First-principles data

monoclinic K₃Tl₄I₈ [C2/m]; HSE; calculated minimum direct band gap: 0.30 eV
Na2YbCdSb2 [Pmc21]; HSE; calculated minimum direct band gap: 0.84 eV; calculated band gap in the presence of spin-orbit coupling: 0.65 eV; calculated Eg^dir (with SOC): 0.65 eV
hexagonal GaVO₃ [P6₃/mmc]; HSE; calculated minimum direct band gap: 2.91 eV
monoclinic RbSb₂O₄(PO₄) [C2/c]; HSE; calculated minimum direct band gap: 4.40 eV; calculated band gap in the presence of spin-orbit coupling: 4.33 eV; calculated Eg^dir (with SOC): 4.41 eV
monoclinic Li₃Y₂ScTe₆ [C2/m]; HSE; calculated minimum direct band gap: 2.15 eV; calculated band gap in the presence of spin-orbit coupling: 1.16 eV; calculated Eg^dir (with SOC): 2.01 eV
monoclinic Na₂Cu(SO₄)₂·6H₂O [P2₁/c]; HSE; calculated minimum direct band gap: 4.72 eV
triclinic C₁₂H₈CuN₄O₂ [P-1]; r2SCAN+rVV10; calculated minimum direct band gap: 1.96 eV
beta-AgIO₃; r2SCAN+rVV10; calculated minimum direct band gap: 2.70 eV; calculated band gap in the presence of spin-orbit coupling: 2.62 eV [experimental value: AgIO3 (Pca21): band gap = 3.4 eV (approximate value)]
monoclinic Rb₃Tl₂I₅ [C2/m]; HSE; calculated minimum direct band gap: 3.83 eV; calculated band gap in the presence of spin-orbit coupling: 3.36 eV; calculated Eg^dir (with SOC): 3.38 eV
monoclinic LaBeThN₃ [P2₁/m]; HSE; calculated minimum direct band gap: 1.48 eV; calculated band gap in the presence of spin-orbit coupling: 1.23 eV; calculated Eg^dir (with SOC): 1.47 eV
orthorhombic RbFeCr₂O₈ [Pnma]; HSE; calculated minimum direct band gap: 3.39 eV
hexagonal K₆CoS₄ [P6₃mc]; HSE; calculated minimum direct band gap: 2.94 eV